Crystal	Space group	Method	Result	observed
KTlTe2	R-3m, rhombohedral	r2SCAN+rVV10	density 5.91 g/cm³; energy above competing phases 158 meV/atom; cohesive energy 2.58 eV/atom	-
Zr3GeO7	R3m	r2SCAN	density 5.94 g/cm³; energy above competing phases 143 meV/atom; cohesive energy 6.88 eV/atom	-
RbKNa2O2	Pmma, orthorhombic	r2SCAN	density 3.29 g/cm³; energy above competing phases 6 meV/atom; cohesive energy 2.80 eV/atom	-
Ge4Ir6As4S9	Cmc2_1, orthorhombic	r2SCAN	density 8.55 g/cm³; energy above competing phases 25 meV/atom; cohesive energy 4.79 eV/atom	-
SrCa2Pt	Cmcm, orthorhombic	r2SCAN	density 4.56 g/cm³; energy above competing phases 32 meV/atom; cohesive energy 3.52 eV/atom; states at Fermi level 0.43 per eV per atom	-
trilithium niobate	I-42m, tetragonal	r2SCAN	density 3.26 g/cm³; energy above competing phases 47 meV/atom; cohesive energy 5.40 eV/atom	-
alpha-manganese monosulfide	Fm-3m, cubic	r2SCAN+rVV10	density 4.24 g/cm³; energy above competing phases 13 meV/atom; cohesive energy 4.36 eV/atom	density 4 g/cm³ (α, cubic, 298 K), cohesive energy 182.6 kcal/mol (NaCl type)
BaPdH2	P4/mmm, tetragonal	r2SCAN	density 6.63 g/cm³; energy above competing phases 42 meV/atom; cohesive energy 3.26 eV/atom; states at Fermi level 0.21 per eV per atom	-
NbSiAs	P4/nmm	r2SCAN	density 6.69 g/cm³; energy above competing phases -73 meV/atom; cohesive energy 5.30 eV/atom; states at Fermi level 0.18 per eV per atom	-
SrY5As4	R-3m, rhombohedral	r2SCAN	density 4.72 g/cm³; energy above competing phases 54 meV/atom; cohesive energy 4.79 eV/atom; states at Fermi level 0.26 per eV per atom	-
Mg6COF6	Fm-3m	r2SCAN	density 3.06 g/cm³; energy above competing phases 166 meV/atom; cohesive energy 4.58 eV/atom	-
YRh3Zn2	Cmmm, orthorhombic	r2SCAN	density 8.91 g/cm³; energy above competing phases 89 meV/atom; cohesive energy 4.42 eV/atom; states at Fermi level 1.04 per eV per atom	-
BiWO3	Pm-3m	r2SCAN	density 11.32 g/cm³; energy above competing phases 629 meV/atom; cohesive energy 4.98 eV/atom; states at Fermi level 0.58 per eV per atom	-
In2ZrCl6	P-31m, trigonal	r2SCAN+rVV10	density 3.10 g/cm³; energy above competing phases 61 meV/atom; cohesive energy 3.76 eV/atom	-
CaLuNiH5	I4mm, tetragonal	r2SCAN	density 6.11 g/cm³; energy above competing phases 39 meV/atom; cohesive energy 3.41 eV/atom; states at Fermi level 0.10 per eV per atom	-
Rh2CdIn	P4/mmm	r2SCAN	density 11.02 g/cm³; cohesive energy 3.97 eV/atom; states at Fermi level 0.367 per eV per atom	-
Mo2H3	P-3m1, trigonal	r2SCAN	density 8.38 g/cm³; energy above competing phases 1 meV/atom; cohesive energy 3.65 eV/atom; states at Fermi level 0.29 per eV per atom	-
LiB3	I-4m2, tetragonal	r2SCAN	density 2.10 g/cm³; energy above competing phases 143 meV/atom; cohesive energy 5.17 eV/atom	-
Ag3TaTe4	P-43m, cubic	r2SCAN+rVV10	density 6.57 g/cm³; energy above competing phases 0 meV/atom; cohesive energy 3.70 eV/atom	-
Tc5Si3	Pbam, orthorhombic	r2SCAN	density 8.96 g/cm³; cohesive energy 5.93 eV/atom; states at Fermi level 0.89 per eV per atom	Tc5Si3 (phase not stated): density 8.968 g/cm³ (X-ray)
Ca2P2Se6	P21/c	r2SCAN	density 4.04 g/cm³; energy above competing phases -83 meV/atom; cohesive energy 3.67 eV/atom	-
Hg3Ga2Te5Br2	C2, monoclinic	r2SCAN+rVV10	density 6.43 g/cm³; energy above competing phases 21 meV/atom; cohesive energy 2.38 eV/atom	-
Tb2Ir3In	R-3m	r2SCAN	density 14.63 g/cm³; energy above competing phases 127 meV/atom; states at Fermi level 0.60 per eV per atom	-
Hf2MoB2	Cmmm, orthorhombic	r2SCAN	density 11.79 g/cm³; energy above competing phases 77 meV/atom; cohesive energy 6.76 eV/atom; states at Fermi level 0.62 per eV per atom	-